First-principles data

- Ga2CaB2O7 (R32), pressurized to 2 GPa: hybrid DFT (HSE06) volume 13.6 Å³/atom